TbN (Fm-3m)
functional: r2SCAN meta-GGA
remark: doubtful
mean density of states in a window of roughly ±0.2 eV centred on E$_F$: 0.397 states/eV per atom
spin polarization near the Fermi level: -81.45 %

BaHgBi (P63/mmc), at 1 GPa
functional: DFT (PBEsol)
mean density of states in a window of roughly ±0.2 eV centred on E$_F$: 0.486 states/eV per atom

La-Zn compound LaZn$_2$ (P6/mmm, #191), +1.5% shear strain between [1-100] and [0001]
functional: DFT (PBEsol)
mean density of states in a window of roughly ±0.2 eV centred on E$_F$: 0.825 states/eV per atom
average Fermi velocity: 4.035 10⁵ m/s
strain energy per atom: 0.312 meV per atom
shearing stress (τ): 0.335 GPa

SnSe (Pm-3m)
functional: DFT (PBEsol)
mean density of states in a window of roughly ±0.2 eV centred on E$_F$: 0.507 states/eV per atom
average Fermi velocity: 7.699 10⁵ m/s
total energy with respect to the NaCl-type structure: 215.4 meV per atom

vanadium platinum silicide (VPtSi) (F$\bar{4}$3m, #216), on the lattice of VCoSi
functional: DFT (PBEsol)
mean density of states in a window of roughly ±0.2 eV centred on E$_F$: 0.825 states/eV per atom
average Fermi velocity: 2.447 10⁵ m/s
largest single-site spin moment (m$_{max}$): 0.548 μ_B

VWS2Se2 (P3m1)
functional: DFT (PBE)
mean density of states in a window of roughly ±0.2 eV centred on E$_F$: 0.232 states/eV per atom
spin polarization near the Fermi level: -43.09 %
largest single-site spin moment (m$_{max}$): 1.087 μ_B

niobium molybdenum nitride (NbMoN$_2$) (P$\bar{6}$m2, #187)
functional: DFT (PBE)
mean density of states in a window of roughly ±0.2 eV centred on E$_F$: 0.460 states/eV per atom
average Fermi velocity: 4.756 10⁵ m/s

orthorhombic FeB$_4$, at 10 GPa
functional: r2SCAN meta-GGA
mean density of states in a window of roughly ±0.2 eV centred on E$_F$: 0.296 states/eV per atom

NbSi$_2$O$_6$ (C222, #21)
functional: r2SCAN meta-GGA
mean density of states in a window of roughly ±0.2 eV centred on E$_F$: 0.296 states/eV per atom

rock-salt AlP (Fm-3m)
functional: DFT (PBE)
mean density of states in a window of roughly ±0.2 eV centred on E$_F$: 0.340 states/eV per atom
average Fermi velocity: 6.497 10⁵ m/s

AuGaAl (F-43m)
functional: DFT (PBE)
mean density of states in a window of roughly ±0.2 eV centred on E$_F$: 0.293 states/eV per atom
average Fermi velocity: 11.41 10⁵ m/s

ordered AuCl$_{0.5}$I$_{0.5}$ (Amm2, #38)
functional: r2SCAN meta-GGA
mean density of states in a window of roughly ±0.2 eV centred on E$_F$: 0.124 states/eV per atom